Computed values

Compound & Space group & Functional & net spin moment [μB per atom] \\
\hline
CaLi$_2$O$_2$ & P$\bar{3}$m1 & DFT-r2SCAN & 0.00 \\
IrLaSn & P$\bar{6}$2m & DFT-PBE & 0.00 \\
BaGaSiH & P3m1 & r2SCAN+rVV10 & 0.00 \\
PbHgF4 & Fddd & DFT-r2SCAN & 0.00 \\
cadmium chloride & P4$_2$/nmc & r2SCAN+D4 & 0.00 \\
Au$_2$GaO$_4$Sc & P2/m & r2SCAN+rVV10 & 0.00 \\
Al$_4$C$_5$Si$_2$ & R$\bar{3}$m & DFT-r2SCAN & 0.00 \\
C11H9O10 & R-3 & DFT-r2SCAN & 0.00 \\